Simulation summary

| crystal | case | theory | result |
|---|---|---|---|
| intermediate of the gas-phase ligand exchange Ga(CH3)3 + Al(N(CH3)2)3 → Ga(N(CH3)2)(CH3)2 + Al(N(CH3)2)2(CH3) | singlet, with both the reactant and the product bonds | ωB97X-D3(BJ) | entropy minus the summed entropies of the isolated reactants, all at 1 bar and 298 K -195.8 J/(mol K); net charge of the first reactant fragment from Hirshfeld population analysis 0.03 e |
| the reactant complex of the gas-phase protolysis Cu(hfac)(vtms) + H2O2 → Cu(vtms)(OOH) + Hhfac | singlet; Hhfac: hexafluoroacetylacetone (enol), hfac: hexafluoroacetylacetonate, vtms: vinyltrimethylsilane, SiC5H12 | ωB97X-D3(BJ) | entropy minus the summed entropies of the isolated reactants, all at 1 bar and 298 K -153.6 J/(mol K); net charge of the first reactant fragment from Hirshfeld population analysis -0.01 e |
| reactant complex (RC) of the protolysis Ta(NH$_{2}$)I$_{4}$(g) + NH$_{3}$(g) → Ta(NH$_{2}$)$_{2}$I$_{3}$(g) + HI(g) | calculated as a singlet | ωB97X-D3(BJ) | entropy minus the summed entropies of the isolated reactants, all at 1 bar and 298 K -138.9 J/(mol K); net charge of the first reactant fragment from Hirshfeld population analysis -0.22 e |
| Pt(CH$_{3}$)$_{2}$···H$_{2}$S precursor complex on the gas-phase oxidative-addition pathway to PtH(CH$_{3}$)$_{2}$(SH) | calculated as a singlet | ωB97X-D3(BJ) | entropy minus the summed entropies of the isolated reactants, all at 1 bar and 298 K -141.4 J/(mol K); net charge of the first reactant fragment from Hirshfeld population analysis -0.17 e |
| complex of Zr(SiCl$_{3}$)F$_{3}$ with SiCl$_{3}$F resulting from gas-phase silyl group transfer between ZrF$_{4}$ and Si$_{2}$Cl$_{6}$ | calculated as a singlet | ωB97X-D3(BJ) | entropy minus the summed entropies of the isolated reactants, all at 1 bar and 298 K -147.2 J/(mol K); r_Zr–Cl (extra reactant–reactant bond) 2.69 angstrom; Mayer bond order for the additional inter-reactant Zr-Cl bond 0.42; net charge of the first reactant fragment from Hirshfeld population analysis -0.19 e |
| encounter complex of Ga(CH$_{3}$)$_{3}$ and CH$_{3}$C(O)OH in the gas-phase protolysis yielding Ga(CH$_{3}$C(O)O)(CH$_{3}$)$_{2}$ and CH$_{4}$ | calculated as a singlet | ωB97X-D3(BJ) | entropy minus the summed entropies of the isolated reactants, all at 1 bar and 298 K -161.0 J/(mol K); net charge of the first reactant fragment from Hirshfeld population analysis -0.18 e |
| the reactant complex of the gas-phase ligand exchange Ti(N(CH3)2)3Cp + AlCl3 → Ti(N(CH3)2)2CpCl + Al(N(CH3)2)Cl2 | singlet | ωB97X-D3(BJ) | entropy minus the summed entropies of the isolated reactants, all at 1 bar and 298 K -215.6 J/(mol K); net charge of the first reactant fragment from Hirshfeld population analysis 0.36 e |
| reactant complex (RC) of the protolysis GaF$_{3}$(g) + PH$_{3}$(g) → Ga(PH$_{2}$)F$_{2}$(g) + HF(g) | calculated as a singlet | ωB97X-D3(BJ) | entropy minus the summed entropies of the isolated reactants, all at 1 bar and 298 K -132.7 J/(mol K); net charge of the first reactant fragment from Hirshfeld population analysis -0.39 e |
| product complex of the gas-phase reaction CoCp2 + C6H5OH → Co(OC6H5)Cp + CpH | doublet; second reactant: a molecular model of a phenolic hydroxyl; surface modeled: an oxidised carbon mask, or a resist | ωB97X-D3(BJ) | entropy minus the summed entropies of the isolated reactants, all at 1 bar and 298 K -173.8 J/(mol K); net charge of the first reactant fragment from Hirshfeld population analysis 0.27 e; integrated spin density on the atoms of reactant 1 0.94 |
| reactant complex of the gas-phase protolysis SiF(CH3)2(N(CH3)2) + HF → SiF2(CH3)(N(CH3)2) + CH4 | calculated as a singlet | ωB97X-D3(BJ) | entropy minus the summed entropies of the isolated reactants, all at 1 bar and 298 K -133.9 J/(mol K); r_N–H (extra reactant–reactant bond) 1.63 angstrom; Mayer bond order for the additional inter-reactant N-H bond 0.15; net charge of the first reactant fragment from Hirshfeld population analysis 0.16 e |
| product complex of the gas-phase ligand exchange Al(CH3CH(CH3)O)(CH3)2 + SiCl(CH3)3 → Al(CH3)2Cl + Si(CH3)3(OCH(CH3)2) | calculated as a singlet | ωB97X-D3(BJ) | entropy minus the summed entropies of the isolated reactants, all at 1 bar and 298 K -217.0 J/(mol K); net charge of the first reactant fragment from Hirshfeld population analysis 0.02 e |
| the product complex of the gas-phase protolysis Ir(CH2CHCHCH2)Cp + CH3OH → Ir(CH2CHCHCH2)(CH3O) + CpH | singlet | ωB97X-D3(BJ) | entropy minus the summed entropies of the isolated reactants, all at 1 bar and 298 K -160.3 J/(mol K); net charge of the first reactant fragment from Hirshfeld population analysis 0.17 e |
| reactant complex of the gas-phase abstraction WH2Cp2 + Br → WHCp2 + HBr | S = 1/2 | ωB97X-D3(BJ) | entropy minus the summed entropies of the isolated reactants, all at 1 bar and 298 K -112.3 J/(mol K); r_W–Br (extra reactant–reactant bond) 3.17 angstrom; Mayer bond order for the additional inter-reactant W-Br bond 0.56; net charge of the first reactant fragment from Hirshfeld population analysis 0.47 e; integrated spin density on the atoms of reactant 1 0.74 |
| product complex for the gas-phase ligand-exchange reaction WH(CH$_{3}$)$_{5}$ + AlH$_{3}$ → WH$_{2}$(CH$_{3}$)$_{4}$ + AlH$_{2}$(CH$_{3}$) | calculated as a singlet | ωB97X-D3(BJ) | entropy minus the summed entropies of the isolated reactants, all at 1 bar and 298 K -155.0 J/(mol K); r_W–Al (extra reactant–reactant bond) 2.72 angstrom; Mayer bond order for the additional inter-reactant W-Al bond 0.56; r_W–H (extra reactant–reactant bond) 1.80 angstrom; Mayer bond order for the additional inter-reactant W-H bond 0.55; r_H–Al (extra reactant–reactant bond) 1.74 angstrom |
| {Rh(acac)(CO), HBr} reactant complex of the gas-phase oxidative addition giving RhH(acac)Br(CO) | singlet; acac: acetylacetonate | ωB97X-D3(BJ) | entropy minus the summed entropies of the isolated reactants, all at 1 bar and 298 K -141.3 J/(mol K); net charge of the first reactant fragment from Hirshfeld population analysis -0.19 e |
| product complex of the gas-phase protolysis Ni(EtCp)2 + HI → Ni(EtCp)I + EtCpH | triplet; EtCpH: 1-ethylcyclopentadiene | ωB97X-D3(BJ) | entropy minus the summed entropies of the isolated reactants, all at 1 bar and 298 K -136.3 J/(mol K); net charge of the first reactant fragment from Hirshfeld population analysis 0.27 e; integrated spin density on the atoms of reactant 1 1.88 |
| pre-reaction complex of the gas-phase ligand exchange MoO(CH$_{3}$)$_{2}$Cl$_{2}$ + Al(CH$_{3}$)$_{3}$ → MoO(CH$_{3}$)$_{3}$Cl + Al(CH$_{3}$)$_{2}$Cl | calculated as a singlet | ωB97X-D3(BJ) | entropy minus the summed entropies of the isolated reactants, all at 1 bar and 298 K -169.0 J/(mol K); net charge of the first reactant fragment from Hirshfeld population analysis 0.23 e |
| the reactant complex of the gas-phase abstraction MoF5 + SiCl3 → MoF4 + SiCl3F | triplet | ωB97X-D3(BJ) | entropy minus the summed entropies of the isolated reactants, all at 1 bar and 298 K -164.3 J/(mol K); r_Mo–Cl (extra reactant–reactant bond) 2.67 angstrom; Mayer bond order for the additional inter-reactant Mo-Cl bond 0.42; net charge of the first reactant fragment from Hirshfeld population analysis -0.17 e; integrated spin density on the atoms of reactant 1 1.03 |
| the reactant complex of the gas-phase ligand exchange Ni(CH3)Cl + Al(CH3)3 → Ni(CH3)2 + Al(CH3)2Cl | triplet | ωB97X-D3(BJ) | entropy minus the summed entropies of the isolated reactants, all at 1 bar and 298 K -192.3 J/(mol K); r_Ni–Al (extra reactant–reactant bond) 2.23 angstrom; Mayer bond order for the additional inter-reactant Ni-Al bond 0.39; r_Ni–C (extra reactant–reactant bond) 2.25 angstrom; Mayer bond order for the additional inter-reactant Ni-C bond 0.46; r_C–Al (extra reactant–reactant bond) 2.07 angstrom |
| reactant complex (RC) of the protolysis Hf(CH$_{3}$O)$_{2}$Cl$_{2}$(g) + CH$_{3}$OH(g) → Hf(CH$_{3}$O)$_{3}$Cl(g) + HCl(g) | calculated as a singlet | ωB97X-D3(BJ) | entropy minus the summed entropies of the isolated reactants, all at 1 bar and 298 K -154.7 J/(mol K); net charge of the first reactant fragment from Hirshfeld population analysis -0.22 e |
| an intermediate of the gas-phase ligand exchange AlH(CH3CH(CH3)O)(CH3) + AlH3 → AlH2(CH3CH(CH3)O) + AlH2(CH3) | singlet, with both the old and the new bonds | ωB97X-D3(BJ) | entropy minus the summed entropies of the isolated reactants, all at 1 bar and 298 K -164.2 J/(mol K); additional inter-reactant Al–Al bond distance 2.57 angstrom; bond order from Mayer analysis of the extra Al···Al contact between the two reacting species 0.31; net charge of the first reactant fragment from Hirshfeld population analysis 0.06 e |
| reactant complex (RC) of the protolysis WO(NH$_{2}$)Cl$_{3}$(g) + NH$_{3}$(g) → WO(NH$_{2}$)$_{2}$Cl$_{2}$(g) + HCl(g) | calculated as a singlet | ωB97X-D3(BJ) | entropy minus the summed entropies of the isolated reactants, all at 1 bar and 298 K -153.2 J/(mol K); net charge of the first reactant fragment from Hirshfeld population analysis -0.27 e |